Calculated properties

Formula	Space group	Functional	Remark	Result
VTa₅N₆	P-6, No. 174	r2SCAN	doubtful	intrinsic resistivity at 300 K 37.8 micro-ohm cm
HgZn₂O₃	C2/m, No. 12	HSE06	-	volume 12.1 Å3/atom